Simulation summary

Formula & Symmetry & Case & Functional & Remark & Result \\
\hline
CH(ads) → C(ads) + H(ads) on RuAl(110) with Al/Ru termination & - & - & optB88-vdW//rev-vdW-DF2 & not checked against measurements & surface reaction energy ΔE, each adsorbate in its own cell 0.02 eV \\
bare rutile GeO₂(110) & - & ordered monolayer of the carboxylic acid C11H5F17O2 (R-COOH → RCOO* + H*, R = 1H,1H,2H,2H-perfluorodecyl, H* on a surface anion), surface density 2.24 molecules per nm², 2 in each cell & r2SCAN+rVV10 on rev-vdW-DF2 geometries & this kind of calculation missed its lab check; sensitive to the slab's thickness; such changes were mostly too negative & surface-dipole contribution to the work function change on coating (vacuum-level step, no band bending) -1.87 eV \\
solid Hg(C12H28NP2Se2)2 (C12H28NP2Se2 has SMILES CC(C)P(=[Se])(N=P([Se-])(C(C)C)C(C)C)C(C)C) & - & molecular solid, P1̄, 2 f.u. per primitive cell & rev-vdW-DF2 & this method missed its lab check on differences between like compounds; this functional's sublimation energies depend on the pseudopotentials & ΔE_sub (static, no vibrations) 221.8 kJ mol⁻¹; heat of sublimation at 298 K (approximated as static energy − 2RT) 216.8 kJ mol⁻¹; ΔE (crystal → unrelaxed gas-phase molecules) 228.9 kJ mol⁻¹; ΔE_intra (crystal conformation → relaxed gas-phase conformation) -7.2 kJ mol⁻¹ \\
Si & Fd-3m & Te on Si's site at the 90° Shockley partial, Burgers vector 1/6⟨112⟩, line along ⟨110⟩, glide plane (111), core structure: glide set, with the single-period reconstruction, one defect per 15.4 Å of line & DFT (r2SCAN) & not checked against measurements & core-site defect level (+1/0) above bulk E_v 0.22 eV; charge transition level ε(+2/+1) in the bulk, relative to the VBM 0.42 eV; charge transition level ε(+1/0) in the bulk, relative to the VBM 0.67 eV \\
β-Ga2O3 & C2/m & Ca on Ga's site next to In on Ga's site, charge +1, spin 1, on the Ga site with 6 O at a mean 2.00 Å and the Ga site with 6 O at a mean 2.00 Å, about C1 symmetry, nucleus: Ga with 6 O at 1.93 to 2.07 Å, 5.26 Å from the atom with the most spin & PBEsol on HSE06 geometries & the isotropic part lacks core polarization & gallium-69 contact hyperfine constant -19.7 MHz; ⁶⁹Ga anisotropic hyperfine parameter b (A∥ = a + 2b) -0.17 MHz \\
α-cristobalite SiO2(101) with 4.9 single silanols per nm² & - & band of the Si-O stretch of OH bonded to Si (mixed with the bend of OH bonded to Si; motion of the slab's own bonds; the lower in wavenumber of 2 such; 2 modes per cell) at the reacting site before the step O-MoOCl3* + NH3 → O-MoOCl2(NH2)* + HCl (earlier: MoOCl4 binds at O-H and loses Cl as HCl), 1.6 nm² cell & rev-vdW-DF2 & - & bond length averaged over the stretching bonds 1.645 Å \\
one O₂ molecule on a freestanding defect-free InSe single layer & - & split apart and chemisorbed & r2SCAN+rVV10 & bonds of the sheet break open; one such state, which may not be the lowest & center-of-mass height h_COM measured from the sheet midplane 0.00 Å; Bader charge of the molecule's atoms together -2.48 e; minimum distance between O of the molecule and In of the sheet 2.04 Å; O-O distance between the molecule's formerly bonded atoms 3.555 Å; max. atomic displacement (sheet) 0.51 Å; total m_spin 0.00 μ_B \\
oxidation of the Ge-Ge bond of cluster-model germanium, GeH(GeH₃)(OH)-GeH₃, by H₂O₂ with added HF in water & - & extra explicit H2O: 3, etchant: 1 M and preassociated, oxidation: multistep & ωB97M-V/SMD//B3LYP-D4 & this method missed its lab check & E_el(reactant complex) − E_el(separated reactants) -42.5 kJ mol⁻¹; adduct-intermediate electronic energy measured from the reactants at infinite separation -28.6 kJ mol⁻¹; TS2 electronic energy relative to the reactant asymptote, concerted Ge-O formation, Ge-Ge and O-O cleavage with H transfer 90.5 kJ mol⁻¹; relative electronic energy of the product complex (separated reactants set to zero) -416.1 kJ mol⁻¹ \\
β-PbF₂ (111) surface & - & ligand transfer F* + Si(CH3)4 → CH3* + SiF(CH3)3, which hands CH3 to a top Pb atom (originally bonded to 7 F), 1.35 nm² surface cell & r2SCAN+rVV10 & this method missed its lab check on barriers; a lower path may exist; a surface atom is also pulled from its site & activation energy E_a, referenced to the adsorbed state 1.84 eV; transition-state energy vs. reactants at infinite separation 1.41 eV; max_(i<j) (E_j − E_i) along the reaction path, including desorption 1.84 eV \\
gas-phase ion-pair formation e⁻ + Zr(NMe2)3(SMe) → Zr(NMe2)2(SMe)⁺ + NMe2⁻ + e⁻ & - & - & r2SCAN-D4//ωB97X-D3(BJ) & not checked against measurements & reaction threshold energy from thermochemistry at 0 K 8.70 eV \\
monoclinic hafnium oxide & P2₁/c & complex of a Sc-on-Hf substitution and a Lu-on-Hf substitution, lowest-energy configuration for each charge state & hybrid DFT (HSE06) & the pair may not be bound; its two charges lie on unlike sites or axes; not checked against measurements & thermodynamic transition level ε(0/-2) relative to the valence band maximum at a hydrostatic volumetric strain of -1.5% 0.960 eV; thermodynamic transition level ε(0/-2) relative to the valence band maximum at a hydrostatic volumetric strain of +1.5% 0.977 eV; CTL (0/-2) referenced to the valence band edge, -2% in-plane biaxial strain on (001) 1.043 eV; CTL (0/-2) referenced to the valence band edge, +2% in-plane biaxial strain on (001) 0.959 eV; CTL (0/-2) referenced to the valence band edge at -1% strain, uniaxial loading along [100] 0.986 eV; CTL (0/-2) referenced to the valence band edge at +1% strain, uniaxial loading along [100] 0.946 eV \\
Ge vacancy defect near the (001) Ge/HfO₂ interface & - & at a depth of 3.2 Å in the Ge from interface 1, between its upper (001) surface and HfO₂, site bound to 4 Ge & hybrid DFT (HSE06) & one site in one model; includes a wider rearrangement of the stack; an unsure charge correction; this method missed its lab check & energy level above the valence band of germanium for a vertical change of charge state from +2 to +1 0.70 eV; structural relaxation energy after vertical charging, q = +2 to q = +1 0.15 eV; energy level above the valence band of germanium for a vertical change of charge state from +1 to +2 0.43 eV; structural relaxation energy after vertical charging, q = +1 to q = +2 0.12 eV; mass-weighted structural difference between the equilibrium geometries in charge states +2 and +1 2.8 amu^½ Å \\
InAlP2 & P-4m2 & interstitial Ta, with the pure elements as reservoirs & rev-vdW-DF2 with HSE06 band edges & a lower state may be missing; not checked against measurements & formation energy with the Fermi level at midgap 3.90 eV; thermodynamically stable charge state at E_F = E_VBM + E_g/2 1 e \\
β-Si3N4(0001) with 6.0 NH2 and 6.0 NH per nm² & - & reaction N-H* + N-AlMe(OiPr)* → (N)2Al(OiPr)* + CH4 (later ligand exchange; following N-H* + AlMe2(OiPr) → N-AlMe(OiPr)* + CH4; the grafted Al is bonded to one N and two NH2 of the surface), 1.50 nm² cell & r2SCAN+rVV10 & not checked against measurements & reaction energy to the separated products, at the best site found -0.47 eV \\
am-Al₂O₃ with a surface OH concentration of 7.2 per nm² & - & O atom (in a molecule with no bond to the surface; bonded to C; one of 6 alike) of intact adsorbed W(CO)6, adsorbate coverage of 0.90 per nm² & r2SCAN+rVV10 & one small patch, and a learned potential made the glass; the surface is metastable, as it has a lower form; a bond of the surface opens & d(O–C) 1.14 Å; height h above the top non-H atom of the adsorbate-free slab 1.6 Å \\
Ru(0001) (clean surface) & - & ordered monolayer of the thiol C6H5F9S (R-SH → RS* + ½ H2, R = 1H,1H,2H,2H-perfluorohexyl) & r2SCAN+rVV10 on rev-vdW-DF2 geometries & not checked against measurements; a small difference, which magnifies errors & ΔE per added molecule (2.27 → 2.65 molecules/nm², ΔE < 0 favorable) -3.4 eV; ΔE per added molecule (2.65 → 3.17 molecules/nm², ΔE < 0 favorable) -2.6 eV \\